{"formula": "Bi5Se5S2", "sg": "C2/m", "xc": "r2SCAN+rVV10", "stiffness coefficient c46 [GPa]": 0.0}
{"formula": "Ir2ZnGe", "sg": "P4/mmm", "xc": "r²SCAN", "formation energy [eV/atom]": -0.18}
{"formula": "Ba8NiCu2", "sg": "C2/m", "xc": "r2SCAN+rVV10", "theoretical density [g cm⁻³]": 4.04}
{"formula": "Pd3Pt7", "sg": "C2/m", "xc": "r²SCAN", "partial DOS of Pd 4d states at E_F per eV and Pd atom": 1.52, "partial DOS of Pt 5d states at E_F per eV and Pt atom": 1.57}
{"formula": "PrPdAl", "sg": "P-62m", "xc": "r²SCAN", "EFG V_zz (Al) [×10²¹ V/m²]": -1.10, "asymmetry parameter of the electric field gradient at Al": 0.39, "absolute value of the nuclear quadrupole coupling constant of aluminum [MHz]": 3.90, "Al NQR frequency ν_NQR (highest line) [MHz]": 1.14}
{"formula": "LaPd2Al", "sg": "Pnma", "xc": "r²SCAN", "reflectance at 450 nm [%]": 50, "reflectance at 550 nm [%]": 53, "reflectance at 633 nm [%]": 58, "reflectance at 650 nm [%]": 58}
{"formula": "SrCu3Si", "sg": "P4/nmm", "xc": "r²SCAN", "remark": "metallic, and in good metals electrons carry most of the heat", "B/G": 2.67, "P-wave velocity V_P [km s⁻¹]": 4.60, "transverse speed of sound [km s⁻¹]": 2.30, "mean sound velocity v_m [km s⁻¹]": 2.58, "θ_Debye [K]": 296, "κ_ph,min [W m⁻¹ K⁻¹]": 0.76}
{"formula": "Ta5Cu4Si4", "sg": "I4/m", "xc": "r²SCAN", "Fermi-level DOS including spin-orbit effects [per eV per atom]": 0.27, "cohesive energy including spin-orbit coupling [eV/atom]": 6.01}
{"formula": "Ca3Mg4", "sg": "I4/mmm", "xc": "r²SCAN", "bare intraband plasma frequency ħω_p [eV]": 5.09, "lowest bare plasma energy over all polarisations [eV]": 4.92, "lowest plasmon energy [eV]": 9.68, "negative of the ratio of the real to the imaginary part of the permittivity at 633 nm": 1.3, "solar absorptance at zero transmittance [%]": 23, "fraction of daylight transmitted by a 10-nm-thick film [%]": 37}
{"formula": "V4Rh", "sg": "C2/m", "xc": "r²SCAN", "theoretical E_g [eV]": 0.00}
{"formula": "FrTlF3", "sg": "Fm-3m", "xc": "r²SCAN", "shortest Tl–F bond length [Å]": 2.18, "shortest Fr–F bond length [Å]": 3.41}
{"formula": "Mg3Ni2CuIn3", "sg": "P-62m", "xc": "r²SCAN", "theoretical E_g [eV]": 0.00}
{"formula": "LaIr", "sg": "Pnma", "xc": "r²SCAN", "ε′(633 nm)": 1.8, "optical dielectric constant (imaginary part, 633 nm)": 34}
{"formula": "Hf2Co2Ir2ZnIn", "sg": "P-4m2", "xc": "r²SCAN", "maximum spin moment within an atomic sphere [Bohr magnetons]": 1.40, "energy by which the best altermagnetic configuration is favored over the best non-altermagnetic one [meV per magnetic atom]": -1.7}
{"formula": "Ba2ICl3", "sg": "P-4m2", "xc": "r2SCAN+rVV10", "conduction-band effective mass [m₀]": 0.98}
{"formula": "Hf2Pd4ZnAl", "sg": "P-3m1", "xc": "r²SCAN", "abs. cross section per particle volume (small sphere in water, 400–700 nm) [μm²/μm³]": 16, "abs. cross section per particle volume (small sphere in water, 700–1350 nm) [μm²/μm³]": 7.4}
{"formula": "YPt2In", "sg": "P63/mmc", "xc": "r²SCAN", "ε′(633 nm)": -3.8, "optical dielectric constant (imaginary part, 633 nm)": 13}
{"formula": "Nd3Ru2Ge2", "sg": "Pbcm", "xc": "r²SCAN", "shortest Ru–Ge bond length [Å]": 2.55, "shortest Nd–Ru bond length [Å]": 2.87}
{"formula": "Bi2ScAlO6", "sg": "P21/c", "xc": "r²SCAN", "absolute value of the nuclear quadrupole coupling constant of scandium [MHz]": 1.45, "Sc NQR frequency ν_NQR (highest line) [MHz]": 0.286, "EFG V_zz (Al) [×10²¹ V/m²]": 0.123, "asymmetry parameter of the electric field gradient at Al": 0.56, "absolute value of the nuclear quadrupole coupling constant of aluminum [MHz]": 0.435, "Al NQR frequency ν_NQR (highest line) [MHz]": 0.124}
{"formula": "Ba2CrF6", "sg": "Cmce", "xc": "r2SCAN+U", "valence band effective density of states N_v at 300 K [cm^-3]": 5.8e+20, "ΔE to next VB (same spin) [eV]": 0.11}
{"formula": "EuLu2Te4", "sg": "P2/m", "xc": "r2SCAN+rVV10", "mean Eu Bader volume [Å^3]": 21.6, "mean Lu Bader volume [Å^3]": 15.8, "mean Te Bader volume [Å^3]": 45.9}
{"formula": "CoSn6Sb", "sg": "C2/m", "xc": "r²SCAN", "Bader partial charge averaged over Co sites [e]": -0.56, "Bader partial charge averaged over Sn sites [e]": 0.17, "Bader partial charge averaged over Sb sites [e]": -0.44}
{"formula": "TlCuScS3", "sg": "P21/m", "xc": "r²SCAN", "Bader partial charge averaged over Tl sites [e]": 0.69, "Bader partial charge averaged over Cu sites [e]": 0.58, "Bader partial charge averaged over Sc sites [e]": 1.85, "Bader partial charge averaged over S sites [e]": -1.04}
{"formula": "Ba2Sn5Ge", "sg": "I4mm", "xc": "r²SCAN", "Fermi-level DOS including spin-orbit effects [per eV per atom]": 0.41}